Simulation summary

Cs1 Cu1 Se4 (P212121), neutral Cu vacancy (VCu), Cu-rich growth conditions
functional: r2SCAN
defect formation energy: 1.07 eV

Cd1 Hg1 Mg2 S4 (P-4m2)
functional: r2SCAN
electronic permittivity by r2SCAN: 5.03

Pt2 Si3 (P63/mmc)
functional: r2SCAN
volume: 15.9 Å³ per atom

O3 Pb1 Zr1 (Amm2)
functional: DD-RSH-CAM with spin-orbit coupling
calculated band gap: 3.95 eV

ScVMoO7 (P-1)
functional: r2SCAN+U
energy of formation: -2.60 eV per atom

(20-1) Hf3 N2 Zr1 surface (C2/m)
functional: r2SCAN
surface energy: 2.25 J/m²

Mg16Ta7NbN24 (Pm)
functional: r2SCANh
calculated band gap with spin-orbit coupling: 4.05 eV
density: 5.50 g/cm³
energy above competing phases: 57 meV/atom

Ru1 Si2 Sr1 (P21/m)
functional: r2SCAN+rVV10
shear modulus: 60 GPa
Young's modulus: 152 GPa

Cu3Si (P63/mmc), (10-10) surface
functional: r2SCAN
surface energy: 1.14 J/m²

CrNi27Si26 (Pm-3m)
functional: r2SCAN
density: 6.64 g/cm³
energy above competing phases: 213 meV/atom
cohesive energy: 4.90 eV/atom
states at Fermi level: 0.24 per eV per atom

Hg8Cd7SbO16 (C2/m), (20-1) surface
functional: r2SCAN
surface energy: 0.48 J/m²

Li32 Nb1 O64 Ta31 (P-6m2)
functional: r2SCAN
net moment: 0.00 μB per atom

(0001) In1 Sn1 Te1 surface (R-3m)
functional: the study of adsorption in HSE06 (starting from r2SCAN+rVV10's structures)
adsorption energy of O by HSE06: 2.23 eV
adsorption energy of S by HSE06: 1.25 eV
adsorption energy of O less that of S by HSE06: 0.98 eV

YGG (Y3Ga5O12), Si substitutional on Ga (SiGa)
functional: the study of a defect (r2SCAN, against HSE06's band edges)
defect's formation energy in mid-gap, under the growth that favours it: -1.24 eV

Rh1 Tc1 Zr2 (Fm-3m)
functional: r2SCAN
volume: 17.6 Å³ per atom

Ge7 S48 Si16 Sn1 (C2)
functional: r2SCANh
calculated band gap: 2.74 eV

O32 Ru1 Ti7 V16 (I222)
functional: HSE06
remark: the magnetic order is undecided
net moment: 0.07 μB per atom

MgCd3S4 (Pmn21), (230) surface
functional: r2SCAN+rVV10
surface energy: 0.60 J/m²

Hf7Nb(P2O7)8 (P1)
functional: HSE06
calculated band gap: 2.16 eV

B1 Ga1 Mg1 O4 (Pnma)
functional: r2SCAN+rVV10
energy of formation: -2.63 eV per atom

Bi2 Cs2 Sn1 (Ibam)
functional: r2SCAN+rVV10
calculated least direct gap: 0.85 eV

(101) scheelite-type NaTcO4 surface
functional: band alignment in G0W0 (on r2SCAN's bands)
remark: about 1.1 eV less on a face of like energy
margin for making hydrogen at pH 7 by G0W0: 0.94 eV
limiting margin for splitting neutral water by G0W0 at the most stable face: 0.94 eV

Cu2 Pt1 Zn1 (P4/mmm)
functional: r2SCAN
net moment: 0.00 μB per atom

C16 La1 Ta8 Ti7 (P-1)
functional: r2SCAN
net moment: 0.00 μB per atom